First-principles data

HSE run on substitutional nitrogen (N_O) with additional hydrogen near the a-Al2O3/a-InGaZnO4 heterointerface, distance from interface 1 into the amorphous Al2O3: 2.7 Å (remark: one site in one model; includes a wider rearrangement of the stack; an unsure charge correction; the passivant doesn't stay bonded at the defect; its depth differs with its charge; not checked against measurements) finished: H dissociation energy to interstitial H 5.2 Å into a-Al2O3, E_F at the VBM of a-InGaZnO4 = -0.16 eV, H dissociation energy to interstitial H 5.2 Å into a-Al2O3, E_F at mid-gap of a-InGaZnO4 = 0.04 eV